Calculated properties

Mo1 S1 Se3 W1 (space group Pmm2, orthorhombic), chlorine dopant on a sulfur site, site fraction 1/8 by DFT (r2SCAN) → total spin moment per cell 1 μ_B, maximum local spin moment 0.445 μ_B
Ge1 Hf1 O4 (space group C2/c, monoclinic), indium dopant on a hafnium site, site fraction 1/4 by DD-PBE0 (remark: doubtful: a hybrid seldom loses a moment, so this one has probably kept a false state from its start) → calculated width of the largest electronic gap close to E_F 5.218 eV, calculated E_gap (HOMO-LUMO) 0.000 eV, total spin moment per cell 0.000 μ_B, maximum local spin moment 0.000 μ_B
Zr3Ti3Sn2Si (space group P-62m), Sb substituting for Sn, 16.7% Sb by DFT (r2SCAN) → near-Fermi-level density of states (DOS, window half-width ≈ 0.4 eV) 0.531 states/eV per atom
Ge1 O8 Si2 Sn1 (space group P-4, tetragonal), neutral antisite tin on the silicon sublattice, supercell size: 24 atoms, reference: pure elements by r²SCAN+D3(BJ)-ATM → E_form 5.0 eV
S3 Se1 Sn2 (space group P3m1, trigonal), bismuth dopant on a selenium site (site 2 of 2), doped with 25% bismuth by rev-vdW-DF2 (remark: doubtful) → total spin moment per cell 0.159 μ_B, maximum local spin moment 0.040 μ_B
Ag1 Rh2 Zn3(110) surface (space group P4/mmm, tetragonal), 8.6 Å thin film by r²SCAN+SOC → surface energy 1.6 J/m^2
C1 N4 Sc5(001) surface (space group I4/m, tetragonal), 6.7 Å thin film by hybrid DFT (HSE06) → near-Fermi-level density of states (DOS, window half-width ≈ 0.2 eV) 0.337 states/eV per atom
K2LiAlH6 (space group Fm-3m) by DFT (PBEsol) → G_Hill 27.67 GPa, polycrystalline Young's modulus (Hill) 64.59 GPa, single-crystal elastic constant C11 56.34 GPa, single-crystal elastic constant C12 20.37 GPa, single-crystal elastic constant C44 36.93 GPa, ν_H 0.167
As1 Ba2 Ga1 Sn1(010) surface (space group P2_1/m, monoclinic), 9.2 Å thin film by WC → VBM depth below vacuum 2.7 eV
HfPt2S3Se3 (space group P3m1), Sb substituting for Se (site 2 of 3), 1 in 12 by r²SCAN+D3(BJ) → substitution energy 2.6 eV
Mg1 Sn2 (space group C2/m, monoclinic) by r²SCAN-L (remark: doubtful: it includes the strain energy of another functional's geometry) → formation energy 0.1 eV per atom
Ge2 Hg3 Ni8 Zn3 (space group Amm2, orthorhombic) by LAK → near-Fermi-level density of states (DOS, window half-width ≈ 0.4 eV) 0.567 states/eV per atom
Sc3PdO (space group I4/mcm), (100) surface, 9.0 Å film by DFT (r2SCAN) → surface energy 1.5 J/m^2
Au1 Ba1 Mg2 Pt1 (space group I4mm, tetragonal) by DFT (PBEsol) → single-crystal elastic constant C33 93.18 GPa, single-crystal elastic constant C44 22.78 GPa, ν_H 0.344, longitudinal acoustic velocity (polycrystalline average) 3.276 km/s, aggregate shear-wave velocity V_S 1.597 km/s, elastic Debye temperature θ_D 187.1 K
Sc4Ga2CN (space group P-3m1), neutral H interstitial, 32-atom cell, from the pure elements by PET-OMAD-S (machine-learned potential) → E_form -0.4 eV
ScOCl (space group Pmmn), sheet, 1 layer by HSE06+D3 → calculated min. direct gap 6.074 eV
α-Ti3AlC2, antimony dopant on an aluminum site, site fraction 1/8 by r²SCAN+rVV10 → substitution energy -0.7 eV
Al6 Eu2 Ge6 La1 (space group P-31m, trigonal) by PET-OMat-S (machine-learned potential) → volume per atom 23 Å^3/atom
CaSn2Sb (space group P4/mmm), neutral O interstitial, 32-atom cell by hybrid DFT (HSE06) → near-Fermi-level density of states (DOS, window half-width ≈ 0.4 eV) 0.411 states/eV per atom
Ca3 Ga2 Ge4(010) surface (space group C2/m, monoclinic), 8.2 Å thin film by r²SCAN+SOC → calculated VBM–CBM gap 0.0 eV
N5 Ti3 Zr2(010) surface (space group Immm, orthorhombic), 6.6 Å thin film by DFT (r2SCAN) → work function Φ 2.5 eV
PtAuAg2 (space group Pmm2), (110) surface, 6.9 Å film by hybrid DFT (HSE06) → calculated VBM–CBM gap 0.0 eV
Ba1 O3 Zr1 (space group I4/mcm, tetragonal) by mBEEF → calculated width of the largest electronic gap close to E_F 3.922 eV, calculated E_gap (HOMO-LUMO) 3.922 eV [lab value: Ba1 O3 Zr1 (cubic perovskite, Pm-3m): band gap = 5.3 eV]
Cu3Au-type TiPt3, molybdenum dopant on a titanium site, site fraction 1/8 by hybrid DFT (HSE06) → near-Fermi-level density of states (DOS, window half-width ≈ 0.4 eV) 0.295 states/eV per atom, spin polarisation of the electronic states near the Fermi level 31.89 %, total spin moment per cell 2.814 μ_B, maximum local spin moment 1.925 μ_B